Calculated properties

| formula | system | functional | remark | thermodynamic energy threshold E_thr at 0 K [eV] |
|---|---|---|---|---|
| gas-phase dissociative ionization e⁻ + CuCp(NH3) → CuCp + NH3⁺ + 2 e⁻ | - | PBE0-D3(BJ)//ωB97X-D3(BJ) | not checked against measurements | 11.48 |
| the gas-phase ion-pair formation e⁻ + SnMe(OH) → Sn(OH)⁺ + CH3⁻ + e⁻ | - | ωB97M-V//ωB97X-D3(BJ) | not checked against measurements | 9.09 |
| the gas-phase dissociative ionization e⁻ + TaOCl3 → TaOCl2 + Cl⁺ + 2 e⁻ | - | r2SCAN-D4//ωB97X-D3(BJ) | not checked against measurements | 17.96 |
| gas-phase ion-pair formation e⁻ + Se(OMe)2 → Se(OMe)⁻ + OCH3⁺ (rearranged) + e⁻ | - | ωB97M-V//ωB97X-D3(BJ) | not checked against measurements | 7.73 |
| gas-phase DEA channel As(CF3)2 + e⁻ → As(CF3) + CF3⁻ | - | B2GP-PLYP-D3(BJ)//ωB97X-D3(BJ) | not checked against measurements | 0.72 |
| CoH2⁺ (rearranged) + O + 2e⁻ channel in the electron ionization of gas-phase Co(O)H2 | - | ωB97M-V//ωB97X-D3(BJ) | not checked against measurements; unsure, as CCSD(T) disagrees; the double hybrid and the other functionals disagree; a species has a lower, rearranged form; the neutral has a lower form | 10.01 |
| the gas-phase dissociative electron attachment e⁻ + CFCl → CF⁻ + Cl | - | ωB97M-V//ωB97X-D3(BJ) | not checked against measurements | 3.01 |
| gas-phase dissociative electron attachment e⁻ + Rh(acac)(C4H6) → Rh(C4H6)⁻ + acac | acac: acetylacetonato, ligand: butadiene | r2SCAN-D4//ωB97X-D3(BJ) | not checked against measurements; a ground state's spin is unsure | 4.03 |
| dipolar dissociation (DD) channel e⁻ + ZnCl2 → Cl⁻ + [ZnCl]⁺ + e⁻ (gas phase) | - | ωB97M-V//ωB97X-D3(BJ) | not checked against measurements | 9.70 |
| gas-phase dissociative electron attachment e⁻ + BH3(SMe2) → BH2(SMe2)⁻ (as loosely held pieces) + H | - | ωB97M-V//ωB97X-D3(BJ) | not checked against measurements | 2.52 |
| the gas-phase dissociative electron attachment e⁻ + InHFCl → InHCl + F⁻ | - | r2SCAN-D4//ωB97X-D3(BJ) | not checked against measurements | 1.44 |
| the gas-phase ion-pair formation e⁻ + CF3SO3H → SO2(OH)⁻ + CF3⁺ + e⁻ | parent molecule: trifluoromethanesulfonic acid | CCSD(T)//ωB97X-D3(BJ) | not checked against measurements | 8.70 |